Formula & Space group & Case & Functional & Remark & Result \\
\hline
OH/NH-covered β-Si₃N₄(0001), with 6.0 OH nm⁻² and 6.0 NH nm⁻² & - & reaction O-H* + Ru(EtCp)(dmpd) → O-Ru(EtCp)* + Hdmpd (Ru(EtCp)(dmpd) = (2,4-dimethylpentadienyl)(ethylcyclopentadienyl)ruthenium), 1.50 nm² cell & optB88-vdW//r²SCAN+rVV10 & not checked against measurements; the slab has a lower form & energy change of reaction from isolated reactants to adsorbed products -0.63 eV; reaction energy to the fully separated products, referenced to the separated reactants 0.96 eV; byproduct desorption energy, E_des 1.59 eV \\
rutile GeO₂ & - & O vacancy (V(O)), charge +1, spin 1/2, about C2v symmetry, nucleus: O with 3 Ge at 1.88 to 1.91 Å, 1.88 Å from the atom with the most spin, mean of 2 alike & DD-PBE0 on HSE06 geometries & this charge is never the stable one & a_iso(¹⁷O) -24.6 MHz; oxygen-17 anisotropic hyperfine constant b, defined by A∥ = a + 2b -3.77 MHz; quadrupolar coupling constant χ of oxygen-17 8.36 MHz; spin density integrated over the atom's Voronoi cell 0.024 electrons \\
clean AlN(10-10) surface & - & Si atom (in C4H12NSi; bonded to 2 C and N, and to N of the surface) of reacted SiMe3(NMe2) (split into C4H12NSi (on Al and N) and CH3 (on Al)), coverage 1.08 per nm² & r²SCAN on r²SCAN+rVV10 geometries & other products may be lower & Bader atomic charge q(Si) in the electronic ground state 2.88 e; Si Bader charge (core-hole state, incl. hole charge) 2.22 e; increase in the adsorbate's Bader electron population with the core hole (an overestimate of the charge transfer) 0.38 \\
gas-phase reaction FeCpCl(CO)2 → FeCl(CO)2 + Cp & - & - & PBE0-D3(BJ) & - & closest Fe···C distance to the leaving ligand in the undissociated reactant 2.074 Å; longest Fe-C(leaving ligand) distance in the reactant geometry 2.111 Å; total Wiberg-Mayer bond order to the leaving ligand 1.36; q_Bader(leaving ligand) in the reactant -0.12 e; electronic dissociation energy to unrelaxed fragments 411 kJ mol⁻¹ \\
methylated amorphous SiO2 (a model of SiOCH), with 2.8 Si-CH3 and 1.4 OH per nm² & - & reaction O-H* + Ru(acac)3 → O-Ru(acac)2* + Hacac (Ru(acac)3 = tris(acetylacetonato)ruthenium) at a full inhibitor layer of (dimethylamino)trimethylsilane (bound by SiMe3(NMe2) + H* → SiC3H9* + C2H7N; 0.7 per nm²), 1.45 nm² cell & r²SCAN+rVV10 & not checked against measurements; an unconfirmed saddle; crowded by its periodic images; one patch of a glass that a learned potential made; the slab may have a lower form & activation energy from the adsorbed state 1.81 eV \\
a-Ga₂O₃:F_i & - & charge -1, as a fluoride ion, with F bonded to Ga at 1.89 Å, Ga at 2.07 Å & r²SCAN & a learned potential made the glass & ω_max of the defect (harmonic, host fixed) 446 cm⁻¹; net atomic charge of that F from Bader analysis -0.79 e \\
Sc–Xe pair (neutral atoms, isolated) & - & lowest electronic state found, head-on collision, by centre-of-mass energy & scalar-relativistic ωB97M-V & not checked against measurements & distance of closest approach r_0 at E = 1 eV 2.591 Å; distance of closest approach r_0 at E = 3 eV 2.229 Å; distance of closest approach r_0 at E = 10 eV 1.865 Å; distance of closest approach r_0 at E = 30 eV 1.533 Å; distance of closest approach r_0 at E = 100 eV 1.177 Å; distance of closest approach r_0 at E = 300 eV 0.882 Å \\
hydrogen-terminated 4H-SiC(0001) surface with one H bonded to each topmost Si & - & reaction Si-H* + HfCl4 → Si-HfCl3* + HCl, 0.98 nm² cell, gas at 10 Pa & transition-state theory on optB88-vdW//r²SCAN+rVV10 & r2SCAN+rVV10 missed its lab check on sticking probabilities; on the hexagonally stacked one of this polytype's two terraces; with estimated vibrations & log10 of the rate constant from the adsorbed state in s⁻¹ at 250 °C -14.9 \\
Ti & P6₃/mmc & shear displacement of 1/3[-1-123] across the (11-22) slip plane & r²SCAN & not checked against measurements; this method probably overstates the magnetism & unstable stacking-fault energy, relaxed only along the normal 1205 mJ/m²; position of the unstable stacking fault as a fraction of the slip vector (normal relaxation only) 0.67; ideal shear strength (atoms relaxed only normal to the slip plane) 10.12 GPa \\
SiClF₃ adsorbate on NbSi₂(10-12), Si-terminated & - & - & rev-vdW-DF2 & - & d(F–Si) in the adsorbate 1.58 Å; d(Si–Cl) in the adsorbate 2.01 Å \\
the gas-phase reaction CoI2 + H2 → CoHI + HI & - & - & PBE0-D3(BJ) & not checked against measurements; the saddle lies below the separated products; spin-orbit coupling is treated only roughly; oxidative addition wasn't searched & single-step enthalpy of the transition state relative to separated reactants at 298 K 133.1 kJ mol⁻¹; ΔS‡ (298 K, 1 bar), one step, relative to separated reactants -77 J/(mol K) \\
bare RuAl(110) & - & C atom (bonded to 3 H and Si; one of 2 alike) of intact adsorbed SiMe2Cl2, coverage 1.00 per nm² & PBEsol ΔSCF on r²SCAN+rVV10 geometries & not checked against measurements; at best metastable, as a reacted form is lower; the hole is probably overscreened in this small cell & core-level C 1s binding-energy shift (relative to C bonded to 3 H and Si in gaseous SiMe2Cl2, after adding the adsorbate-free surface's work function) -0.80 eV \\
a-InGaZnO (In:Ga:Zn = 5:1:6) & - & Zn atom (bonded to 3 O at 1.88 to 1.93 Å), defect-free, quenched sample 1 & r²SCAN & such values missed their lab check; a learned potential made the glass & C_Q(⁶⁷Zn) 51.1 MHz; electric-field-gradient (EFG) asymmetry η 0.09 \\
one Ta atom on free-standing monolayer 1H-MoS2 with O in place of both S atoms of one column & - & - & rev-vdW-DF2 on r²SCAN+rVV10 geometries & not checked against measurements & permeation barrier across the sheet, referenced to the landing site 1.93 eV \\
Si(100)-(2×1):H with one H on each dimer atom & - & etch step (*Si)2(*SiH)SiF + HF(g) → (*Si)2SiF2 + *SiH2 (HF breaking the Si-Si dimer bond), 1.18 nm² cell & transition-state theory on rev-vdW-DF2//r²SCAN+rVV10 & r2SCAN+rVV10 missed its lab check on barriers & log10 of the rate per empty site in s⁻¹ for gas-phase reactant at 1 Torr crossing the barrier at 25 °C -14.1; log10 of the rate per empty site in s⁻¹ for gas-phase reactant at 1 Torr crossing the barrier at 250 °C -6.7; log10 of the rate per empty site in s⁻¹ for gas-phase reactant at 1 Torr crossing the barrier at 600 °C -2.6; log10 k_ads→TS (s⁻¹) at 25 °C, adsorbed state as reactant -9.7; log10 k_ads→TS (s⁻¹) at 250 °C, adsorbed state as reactant -0.2; log10 k_ads→TS (s⁻¹) at 600 °C, adsorbed state as reactant 4.9 \\
Ba–Pt pair (neutral atoms, isolated) & - & lowest electronic state found, relative to the separate atoms & scalar-relativistic CCSD(T) & not checked against measurements; lacks spin-orbit coupling, which matters here & E_int at R = 2 Å -1.662 eV; E_int at R = 2.2 Å -3.830 eV \\
amorphous In-Ga-Zn oxide (In:Ga:Zn = 4:2:3) & - & interstitial H (charge 0; as H on metal; nearest metals Zn at 1.8 Å, In at 2.0 Å, Zn at 3.1 Å, In at 3.1 Å and Zn at 3.1 Å) & HSE06 on r²SCAN geometries & not checked against measurements; a learned potential made the glass; the structure isn't a minimum in HSE06; this form is never the stable one in HSE06 & root-mean-square width of the entire electron spin resonance spectrum arising from indium, gallium and hydrogen hyperfine interactions 19.6 mT; rms width of the whole ESR spectrum from In, Ga and H hyperfine coupling with the dominant nucleus omitted 15.2 mT; unpaired-spin participation ratio relative to the cell size (about 170 atoms) 0.036 \\
electron-impact polar dissociation of Al(SiH₃) gas to SiH₃⁻ + Al⁺ & - & - & CCSD(T)//ωB97X-D3(BJ) & not checked against measurements & thermochemical onset at 0 K 7.02 eV \\
amorphous ZrO₂ with one added Zn atom & - & charge +2, Fermi level at mid-gap, mean over cells' lowest sites & r²SCAN+rVV10 on r²SCAN geometries & not checked against measurements; a learned potential made the glass & incorporation energy with respect to bulk Zn -1.31 eV; incorporation energy relative to an isolated Zn atom -2.99 eV \\
Cu_2 cluster on monolayer WSe₂ & - & unreacted with the surface & r²SCAN+rVV10 & this method missed its lab check & energy of the heaped or upright form less the flat-lying form -0.14 eV \\
amorphous Al2O3 with 7.2 OH per nm² & - & bis(cyclopentadienyl)dihydridomolybdenum adsorbed on a full inhibitor layer of (dimethylamino)trimethylsilane (bound by SiMe3(NMe2) + H* → SiC3H9* + C2H7N; 2.7 per nm²), 1.11 nm² cell & transition-state theory on ωB97M-V//r²SCAN+rVV10 & not checked against measurements; one patch of a glass that a learned potential made; the slab has a lower form; with estimated vibrations & Arrhenius activation energy E_a,des for desorption of the intact molecule, T = 250 °C 0.65 eV; 150 °C rate constant for desorption as the intact molecule, as log10(k/s⁻¹) 9.2; 250 °C rate constant for desorption as the intact molecule, as log10(k/s⁻¹) 10.8; 350 °C rate constant for desorption as the intact molecule, as log10(k/s⁻¹) 11.7 \\
Nb & Im-3m & free-standing 2.97 nm thick (111) film, 31 atomic layers & r²SCAN & a slightly lower magnetic state may exist & electronic density of states at the Fermi energy, N(E_F) 1.31 states/(eV atom) \\
Pd2Si & P-62m & O migration by the interstitial mechanism & RPBE on rescaled r²SCAN geometries & not checked against measurements; reaching this path from the most stable site may cost more & migration barrier for 3D diffusion without ZPE correction 1.55 eV; 3D diffusion barrier with r2SCAN zero-point correction 1.57 eV \\
Zn-Hf co-doped wurtzite GaN with 16.7% Zn and 16.7% Hf on the cation sites & - & (0001) film at +2% biaxial strain, one quasi-random Ga32Zn8Hf8N48 cell & DFT-LDA & not checked against measurements & ε_⊥(0) relative to c at fixed strain 11.57; static dielectric constant along c at fixed strain 15.96 \\
CH₃C on the Al/Sc-terminated (111) surface of Al₃Sc & - & - & optB88-vdW//rev-vdW-DF2 & the same calculation in rev-vdW-DF2 missed its lab check & formation energy w.r.t. CH₄(g) + H₂(g) 1.90 eV \\
an isolated pair of neutral Rh and Lu atoms & - & lowest electronic state found, the interaction energy over the bare nuclei's repulsion & scalar-relativistic r²SCAN & not checked against measurements & screening function of the repulsive pair potential at 0.8 Å 0.0106; screening function of the repulsive pair potential at 0.9 Å 0.00692; screening function of the repulsive pair potential at 1 Å 0.00453; screening function of the repulsive pair potential at 1.1 Å 0.00297; screening function of the repulsive pair potential at 1.2 Å 0.00192; screening function of the repulsive pair potential at 1.3 Å 0.00121 \\
polar orthorhombic HfO₂ (space group 29) with cation-site Pb at 3.12% and compensating O vacancies on 1.56% of the O sublattice & - & stress-free, one quasi-random Hf31PbO63 cell & r²SCAN & not checked against measurements & bulk modulus (Voigt–Reuss–Hill average) 206 GPa; VRH shear modulus 111 GPa \\
molecule of N₂ occupying an interstice of the amorphous In₂O₃ network & - & charge 0, as an N2 molecule, with N bonded to no metal, and N bonded to no metal & r²SCAN & a learned potential made the glass & d(N–N) 1.098 Å; ω_max of the defect (harmonic, host fixed) 2335 cm⁻¹; mean QTAIM charge of those N atoms -0.06 e \\
Mo(110) (clean) vs. a-SiO₂ (4.1 OH nm⁻²) & - & initial uptake of Mo(CO)6 after the inhibitor trimethoxy(phenyl)silane (100 Pa; a layer with a one-molecule gap in each cell wherever it stays), precursor at 10 Pa & transition-state theory on rev-vdW-DF2//r²SCAN+rVV10 (no better than guessing on published processes) & this method missed its lab check on sticking probabilities; first steps on ideal surfaces, not a film's selectivity; one patch of a glass that a learned potential made; the slab has a lower form; this approach missed its lab check on selectivity; uptake on Mo(110) may be too high & lg of the substrate-to-substrate uptake rate ratio, Mo(110) divided by SiO₂, T = 150 °C 11.6; lg of the substrate-to-substrate uptake rate ratio, Mo(110) divided by SiO₂, T = 250 °C 10.3; lg of the substrate-to-substrate uptake rate ratio, Mo(110) divided by SiO₂, T = 350 °C 9.3 \\
amorphous MoO3 with 4.1 OH per nm² (a model of molybdenum's native oxide) & - & reaction Hf(OiPr)4 → Hf(OiPr)3* + OiPr* (Hf(OiPr)4 = tetraisopropoxohafnium), 1.46 nm² cell & HSE06-D3(BJ)//r²SCAN+rVV10 & not checked against measurements; one patch of a glass that a learned potential made & energy change of reaction from isolated reactants to adsorbed products -1.82 eV \\
clean (010)-oriented NiSi surface (Pnma convention, b shorter than a and c) & - & Br atom (in Br3Si; bonded to Si, and to Ni of the surface) of reacted SiBr4 (split into Br3Si (on Ni and Si) and Br (on Si)), coverage 0.89 per nm² & r²SCAN ΔSCF on r²SCAN+rVV10 geometries & its lab check passed, but had no case like this; the thin slab distorts; the surface is metastable, as it has a lower form; other products may be lower & Br 3d5/2 XPS peak position on a Fermi-referenced binding-energy scale calibrated with one measured line 69.71 eV \\
Os2Al3 & I4/mmm & Os on Al's site paired with one Al vacancy & r²SCAN + transition-state theory with r²SCAN vibrations & this method missed its lab check on diffusion in compounds; its lowest form is Os vacancy plus 2 × Os on Al's site; a lower path may exist; uses lower magnetic states in which it wasn't relaxed & lg D of the migrating defect in the [001] direction (c axis), D in cm² s⁻¹, 300 °C -28.4 \\